Computed values

According to r2SCAN molecular dynamics, the Ga recoil in cubic GaSb [No. 216] (bonded to 4 Sb, 144-atom cell at 0 K, kicked about 3° off [100], 53° from pointing at a bonded neighbour, on a line that passes 2.0 Å from the Sb atom 4.7 Å ahead, one trajectory after a recoil of 13.1 eV) has a distance of the primary knock-on atom (PKA) from its initial position at 6.76 fs of 0.40 Å, a distance of the primary knock-on atom (PKA) from its initial position at 8.67 fs of 0.52 Å, a distance of the primary knock-on atom (PKA) from its initial position at 12.59 fs of 0.74 Å, a distance of the primary knock-on atom (PKA) from its initial position at 18.79 fs of 1.07 Å, a distance of the primary knock-on atom (PKA) from its initial position at 25.42 fs of 1.41 Å and a distance of the primary knock-on atom (PKA) from its initial position at 39.62 fs of 2.08 Å. According to r2SCAN molecular dynamics, a recoiling Se atom in WSe2 (2H polytype, bonded to 3 W, 150-atom cell at 0 K, at r2SCAN+rVV10's lattice, kicked along [-1 0.04 0.96 0.42], 4° from pointing at a bonded neighbour, on a line that passes 0.2 Å from the W atom 2.5 Å ahead, one trajectory after a recoil of 35.7 eV) has a distance of the primary knock-on atom (PKA) from its initial position at 694.97 fs of 0.50 Å and a distance of the primary knock-on atom (PKA) from its initial position at 1040.55 fs of 0.64 Å. According to r2SCAN molecular dynamics, a recoiling Sb atom in Sb2Te3 (tetradymite structure, bonded to 6 Te, 140-atom cell at 0 K, at r2SCAN+rVV10's lattice, kicked along [-0.07 1 -0.93 -0.04], 44° from pointing at a bonded neighbour, on a line that passes 2.0 Å from the Sb atom 3.8 Å ahead, one trajectory after a recoil of 9.95 eV) has a distance of the primary knock-on atom (PKA) from its initial position at 863.26 fs of 2.02 Å. At the r2SCAN molecular dynamics level, the O recoil in InGaZnO₄ (layered, Ga/Zn-ordered structure, axes b < a < c, bonded to 2 Ga and 2 Zn, 182-atom cell at 0 K, kicked along [0.39 -1 -0.17], 62° from pointing at a bonded neighbour, on a line that passes 0.5 Å from the O atom 4.2 Å ahead, one trajectory after a recoil of 14.3 eV) (remark: may be off, as a trajectory didn't conserve energy well) shows a distance of the primary knock-on atom (PKA) from its initial position at 312.65 fs of 3.56 Å. At the r2SCAN molecular dynamics level, the N recoil in cubic BN [No. 216] (bonded to 4 B, 184-atom cell at 0 K, kicked along [0.32 -0.48 1], 26° from pointing at a bonded neighbour, on a line that passes 0.6 Å from the N atom 4.4 Å ahead, one trajectory after a recoil of 56.3 eV) shows a distance of the primary knock-on atom (PKA) from its initial position at 2.43 fs of 0.65 Å, a distance of the primary knock-on atom (PKA) from its initial position at 3.7 fs of 0.94 Å, a distance of the primary knock-on atom (PKA) from its initial position at 5.16 fs of 1.20 Å, a distance of the primary knock-on atom (PKA) from its initial position at 8.13 fs of 1.68 Å, a distance of the primary knock-on atom (PKA) from its initial position at 11.37 fs of 2.17 Å and a distance of the primary knock-on atom (PKA) from its initial position at 17.13 fs of 2.69 Å.